First-principles data

- Cs2CdGeSO3 (space group P1, triclinic): HSE crystallographic density Dx 4.819 g/cc, mean NN distance 2.188 Å, a 6.161 Å, lattice parameter b 6.242 Å, unit cell dimension c 6.428 Å, mean shortest distance from O to any other atom 1.753 Å
- YFe4Sn6, (001) film, about 9 Å thick (on the ordered crystal's own axes), with Si for the outermost Sn: AM05 density of states within about 0.2 eV of the Fermi energy 0.946 states/eV per atom, spin polarization near EF -28.54 %, largest atomic spin magnetic moment 1.500 Bohr magnetons
- SrAuAg2 (space group R3m), (11-20) surface, 4.7 Å film: MS0 (remark: doubtful: it includes the strain energy of another functional's geometry) surface energy 0.8 J/m²
- Zr2CuSi4 (space group Cmcm, orthorhombic), hafnium at the zirconium position (10-fold site), 25% Hf: GGA-PBEsol density of states within about 0.4 eV of the Fermi energy 0.274 states/eV per atom
- AgIn12Bi6 (10-11) surface (space group R-3, rhombohedral), 16.2 Å film: r²SCAN vacuum work function 4.0 eV
- In3Al2N5 (space group Imm2), neutral In vacancy (site 2 of 2), 30-atom cell, from the pure elements: r²SCAN E_f 6.2 eV
- YGa3Al2 (10-10) surface (space group P-3m1, trigonal), 3.9 Å film: HSE12 vacuum work function 4.3 eV
- ordered Hg0.5Zn0.5Se0.75Te0.25 (space group P-4m2, tetragonal), neutral interstitial fluorine atom, 32-atom cell: LDA (remark: doubtful) net spin magnetization integrated over the cell 0.000 Bohr magnetons, largest atomic spin magnetic moment 0.000 Bohr magnetons